AgCd2GaS4 (space group Pmn21) was studied in r2SCAN+rVV10, where its electron effective mass for density of states calculations equals 0.17 m0, its hole DOS mass equals 1.49 m0, its smallest vertical gap to the next band up among states near the conduction band edge equals 1.38 eV, its smallest principal value of the conduction-band effective mass tensor equals 0.17 m0, its m*_e along the heaviest axis equals 0.18 m0 and its energy separation between the CBM and the opposite-spin conduction band edge equals 0.00 eV.
monoclinic gallium sesquisulfide was studied in r2SCAN, without spin-orbit coupling, at 300 K, where its electron effective mass for density of states calculations equals 0.30 m0 and its hole DOS mass equals 3.13 m0.
Within r2SCAN+rVV10, without spin-orbit coupling, at 300 K, RaLaAuS3 (space group Cmcm) is found to have an electron effective mass for density of states calculations of 0.32 m0 and a hole DOS mass of 1.03 m0.
monoclinic hafnium molybdate (space group C2/c) was studied in r2SCAN+rVV10, where its electron effective mass for density of states calculations equals 2.15 m0, its hole DOS mass equals 5.32 m0, its smallest vertical gap to the next band up among states near the conduction band edge equals 0.11 eV, its smallest principal value of the conduction-band effective mass tensor equals 1.33 m0, its m*_e along the heaviest axis equals 3.26 m0 and its energy separation between the CBM and the opposite-spin conduction band edge equals 0.00 eV.
GeSeS (space group P2_1/c) was studied in r2SCAN+rVV10, without spin-orbit coupling, at 300 K, where its electron effective mass for density of states calculations equals 1.19 m0 and its hole DOS mass equals 6.72 m0.
Y3AlO6 (space group Cmc2_1) was studied in r2SCAN+rVV10, where its electron effective mass for density of states calculations equals 0.83 m0, its hole DOS mass equals 3.73 m0, its smallest vertical gap to the next band up among states near the conduction band edge equals 0.32 eV, its smallest principal value of the conduction-band effective mass tensor equals 0.59 m0, its m*_e along the heaviest axis equals 1.66 m0 and its energy separation between the CBM and the opposite-spin conduction band edge equals 0.00 eV.
BiWSbO6 (space group C2) was studied in r2SCAN+rVV10, where its electron effective mass for density of states calculations equals 2.88 m0, its hole DOS mass equals 4.14 m0, its smallest vertical gap to the next band up among states near the conduction band edge equals 0.94 eV, its smallest principal value of the conduction-band effective mass tensor equals 0.67 m0, its m*_e along the heaviest axis equals 23.82 m0 and its energy separation between the CBM and the opposite-spin conduction band edge equals 0.00 eV.
Within r2SCAN+rVV10, without spin-orbit coupling, at 300 K, BaSnS3 (space group Pnma) is found to have an electron effective mass for density of states calculations of 1.56 m0 and a hole DOS mass of 2.77 m0.
CdZn2O3 (space group Cc) was studied in r2SCAN+rVV10, where its electron effective mass for density of states calculations equals 0.12 m0, its hole DOS mass equals 2.77 m0, its smallest vertical gap to the next band up among states near the conduction band edge equals 4.56 eV, its smallest principal value of the conduction-band effective mass tensor equals 0.13 m0, its m*_e along the heaviest axis equals 0.14 m0 and its energy separation between the CBM and the opposite-spin conduction band edge equals 0.00 eV.
Within r2SCAN+rVV10, Bi3W2SbO12 (space group P1) is found to have an electron effective mass for density of states calculations of 3.52 m0, a hole DOS mass of 4.22 m0, a smallest vertical gap to the next band up among states near the conduction band edge of 0.91 eV, a smallest principal value of the conduction-band effective mass tensor of 0.66 m0, a m*_e along the heaviest axis of 42.7 m0 and an energy separation between the CBM and the opposite-spin conduction band edge of 0.00 eV.
Within r2SCAN+rVV10, without spin-orbit coupling, at 300 K, SnSeS (space group P2_1/c) is found to have an electron effective mass for density of states calculations of 0.29 m0 and a hole DOS mass of 1.32 m0.
SnTeS (space group P2_1/c) was studied in r2SCAN+rVV10, without spin-orbit coupling, at 300 K, where its electron effective mass for density of states calculations equals 0.76 m0 and its hole DOS mass equals 2.20 m0.
Within r2SCAN, ScInS3 (space group I4_1/amd) is found to have an electron effective mass for density of states calculations of 0.94 m0, a hole DOS mass of 6.21 m0, a smallest vertical gap to the next band up among states near the conduction band edge of 0.00 eV, a smallest principal value of the conduction-band effective mass tensor of 0.47 m0, a m*_e along the heaviest axis of 5.64 m0 and an energy separation between the CBM and the opposite-spin conduction band edge of 0.00 eV.
Within r2SCAN+rVV10, Bi3WO7 (space group C2) is found to have an electron effective mass for density of states calculations of 1.41 m0, a hole DOS mass of 2.78 m0, a smallest vertical gap to the next band up among states near the conduction band edge of 0.03 eV, a smallest principal value of the conduction-band effective mass tensor of 0.97 m0, a m*_e along the heaviest axis of 2.31 m0 and an energy separation between the CBM and the opposite-spin conduction band edge of 0.00 eV.
CuBe2InS4 (space group I-42m) was studied in r2SCAN, where its electron effective mass for density of states calculations equals 0.32 m0, its hole DOS mass equals 2.26 m0, its smallest vertical gap to the next band up among states near the conduction band edge equals 0.77 eV, its smallest principal value of the conduction-band effective mass tensor equals 0.28 m0, its m*_e along the heaviest axis equals 0.49 m0 and its energy separation between the CBM and the opposite-spin conduction band edge equals 0.00 eV.
Within a calculation of effective masses (r2SCAN on HSE06's structure, without spin-orbit coupling), Mg4HgS5 (space group Cmc2_1) is found to have an electron effective mass for density of states calculations of 0.35 m0, a hole DOS mass of 4.48 m0, an average effective mass of holes of 2.64 m0, a smallest vertical gap to the next band up among states near the conduction band edge of 0.86 eV, a smallest principal value of the conduction-band effective mass tensor of 0.33 m0 and a m*_e along the heaviest axis of 0.39 m0.
Ba2In2O5 (space group Ima2) was studied in r2SCAN+rVV10, where its electron effective mass for density of states calculations equals 0.28 m0, its hole DOS mass equals 1.83 m0, its smallest vertical gap to the next band up among states near the conduction band edge equals 2.36 eV, its smallest principal value of the conduction-band effective mass tensor equals 0.27 m0, its m*_e along the heaviest axis equals 0.31 m0 and its energy separation between the CBM and the opposite-spin conduction band edge equals 0.00 eV.
Within r2SCAN+rVV10, cubic strontium zirconium oxide is found to have an electron effective mass for density of states calculations of 1.46 m0, a hole DOS mass of 5.75 m0, a smallest vertical gap to the next band up among states near the conduction band edge of 0.00 eV, a smallest principal value of the conduction-band effective mass tensor of 0.54 m0, a m*_e along the heaviest axis of 0.54 m0 and an energy separation between the CBM and the opposite-spin conduction band edge of 0.00 eV.
Sc2MoO6 (space group P321) was studied in r2SCAN+rVV10, where its electron effective mass for density of states calculations equals 1.88 m0, its hole DOS mass equals 10.50 m0, its smallest vertical gap to the next band up among states near the conduction band edge equals 0.30 eV, its smallest principal value of the conduction-band effective mass tensor equals 1.46 m0, its m*_e along the heaviest axis equals 2.40 m0 and its energy separation between the CBM and the opposite-spin conduction band edge equals 0.00 eV.
Within a calculation of effective masses (r2SCAN on HSE06's structure, without spin-orbit coupling), La4Ga6O15 (space group Ima2) is found to have an electron effective mass for density of states calculations of 0.39 m0, a hole DOS mass of 12.49 m0, an average effective mass of holes of 12.52 m0, a smallest vertical gap to the next band up among states near the conduction band edge of 1.16 eV, a smallest principal value of the conduction-band effective mass tensor of 0.38 m0 and a m*_e along the heaviest axis of 0.43 m0.
Within r2SCAN+rVV10, Mg2SnGeP4 (space group I-4) is found to have an electron effective mass for density of states calculations of 1.37 m0, a hole DOS mass of 0.72 m0, a smallest vertical gap to the next band up among states near the conduction band edge of 0.08 eV, a smallest principal value of the conduction-band effective mass tensor of 0.45 m0, a m*_e along the heaviest axis of 0.62 m0 and an energy separation between the CBM and the opposite-spin conduction band edge of 0.00 eV.
Within a calculation of effective masses (r2SCAN on HSE06's structure, without spin-orbit coupling), BaZnBe2O4 (space group P-62c) is found to have an electron effective mass for density of states calculations of 0.60 m0, a hole DOS mass of 2.29 m0, an average effective mass of holes of 1.53 m0, a smallest vertical gap to the next band up among states near the conduction band edge of 0.25 eV, a smallest principal value of the conduction-band effective mass tensor of 0.49 m0 and a m*_e along the heaviest axis of 1.01 m0.
KNd2CuS4 (space group Cmcm) was studied in r2SCAN+rVV10, without spin-orbit coupling, at 300 K, where its electron effective mass for density of states calculations equals 0.87 m0 and its hole DOS mass equals 1.47 m0.
olivine-type LiScSiO4 was studied in r2SCAN+rVV10, where its electron effective mass for density of states calculations equals 3.22 m0, its hole DOS mass equals 9.55 m0, its smallest vertical gap to the next band up among states near the conduction band edge equals 0.00 eV, its smallest principal value of the conduction-band effective mass tensor equals 2.04 m0, its m*_e along the heaviest axis equals 6.30 m0 and its energy separation between the CBM and the opposite-spin conduction band edge equals 0.00 eV.